Computed values

* beta-Si3N4 [P63/m]: r²SCAN hole polaron effective mass 1.6 m_e
* alpha-magnesium sulfate: r²SCAN hole polaron effective mass 10 m_e
* ordered Ga$_{0.5}$Al$_{0.5}$P [I-42d]: r²SCAN hole polaron effective mass 0.54 m_e
* bismuth indium sulfide Bi$_{3}$In$_{5}$S$_{12}$ [C2/m]: r²SCAN hole polaron effective mass 2.4 m_e
* SiSeS [Ima2]: r2SCAN+rVV10 and r2SCAN hole polaron effective mass 2.4 m_e
* mercury tin sulfide HgSnS [P3m1]: r2SCAN+rVV10 and r2SCAN hole polaron effective mass 0.42 m_e
* titanium nickel gallium antimonide Ti$_{2}$Ni$_{2}$GaSb [I-42d]: r²SCAN hole polaron effective mass 1.5 m_e
* SrZnOTe [P6$_{3}$mc]: r²SCAN hole polaron effective mass 0.99 m_e
* potassium nickel(IV) periodate [P312]: r²SCAN hole polaron effective mass 19 m_e
* ordered Ba$_{0.25}$Sr$_{0.5}$Ca$_{0.25}$Se [P2/m]: r2SCAN+rVV10 and r2SCAN hole polaron effective mass 1.2 m_e
* ilmenite magnesium metastannate: r²SCAN hole polaron effective mass 8.1 m_e
* rubidium palladium telluride Rb$_{2}$PdTe$_{2}$ [Immm]: r2SCAN+rVV10 and r2SCAN hole polaron effective mass 1.1 m_e
* ordered In$_{0.5}$Ga$_{0.5}$N [Pmc2$_{1}$]: r²SCAN hole polaron effective mass 1.2 m_e
* CuVO4 [Imma]: r2SCAN+rVV10 and r2SCAN hole polaron effective mass 5.8 m_e
* AgCd2AlSe4 [I-42m]: r2SCAN+rVV10 and r2SCAN hole polaron effective mass 1.1 m_e
* Cd2TeSe [I-42d]: r2SCAN+rVV10 and r2SCAN hole polaron effective mass 0.61 m_e